Computed values

Compound, Symmetry, Functional, a [Å], Lattice parameter b [Å], Lattice constant c [Å], Mass per unit volume [g/cm3], Nearest-neighbor distance averaged over all atoms [Å], Angle β between the conventional lattice vectors a and c [degrees]
AlScN2, C2/m, PBEsol, 10.03, 3.022, 5.259, 4.225, 2.093, 99.47